Simulation summary

compound, symmetry, theory, remark, CBM effective mass [m₀]
monoclinic B2GaIn2N5, "Cm, monoclinic", DFT (r2SCAN), -, 0.22
trigonal Mg2SeTe5Zn4, "P3m1, trigonal", DFT (PBEsol), -, 0.13
monoclinic ordered K0.5Na0.25Li0.25CuSe, "C2/m, monoclinic", DFT (PBEsol), doubtful: the gap is so narrow that the bands may be inverted, 0.05
orthorhombic barium gold tin selenide BaAu2SnSe4, "I222, orthorhombic", DFT (r2SCAN), doubtful, 0.39
tetragonal rubidium barium magnesium antimonide Rb2BaMgSb2, "P-4m2, tetragonal", DFT (PBEsol), -, 0.14
trigonal Al3AsP2, "P3m1, trigonal", DFT (PBEsol), -, 0.32
cubic ZrAuGa intermetallic, "F-43m, cubic", DFT (r2SCAN), -, 0.45
rhombohedral AlC2KO6, "R-3, rhombohedral", DFT (LDA), -, 1.46
monoclinic O4PdTe, "C2/c, monoclinic", DFT (PBEsol), doubtful, 2.62
RbLiTe, P-6m2, DFT (PBEsol), -, 0.25
monoclinic ordered Cd0.25Hg0.75F2, "Pm, monoclinic", DFT (PBEsol), -, 0.25
orthorhombic magnesium cadmium zinc telluride Mg2Cd3ZnTe6, "C222, orthorhombic", MGGAC, -, 0.19
SrSb2SnO6, R3, DFT (r2SCAN), doubtful, 0.64
triclinic ordered Al0.5Ga1.5Se3, "P1, triclinic", DFT (r2SCAN), -, 0.21
rhombohedral N7PSn4, "R3, rhombohedral", DFT (r2SCAN), -, 0.43
monoclinic HgMg2SeTe2, "Cm, monoclinic", DFT (LDA), -, 0.10
BaCdSn2Se4, C2/m, DFT (r2SCAN), doubtful, 0.25
tetragonal calcium lanthanum niobium oxide Ca2LaNbO6, "I4/m, tetragonal", BEEF-vdW, -, 1.06
trigonal LiSScSe, "P3m1, trigonal", hybrid DFT (HSE06), -, 0.97
orthorhombic GeHfO8Pb2, "Imm2, orthorhombic", DFT (r2SCAN), -, 0.20
MgCd3SeTe2S, Pm, GLLB-SC, -, 0.14
cubic strontium copper phosphide SrCuP, "F-43m, cubic", DFT (r2SCAN), -, 0.11
trigonal C6Si5Sn, "P3m1, trigonal", DFT (PBEsol), -, 0.44
triclinic Br3Cl3Li5Na, "P1, triclinic", r²SCAN+rVV10, -, 0.46